First-principles data

bare buckled-dimer Si(100), p(2×2) cell, following hydrogen adsorption to 5.1 × 10¹⁴ cm⁻², removal of one surface atom as SiH4(g), 1.18 nm² cell; rev-vdW-DF2//r²SCAN+rVV10 (remark: not checked against measurements; an upper bound); ΔE_removal at the most favorable site found, with any ligands drawn from the surface: 5.17 eV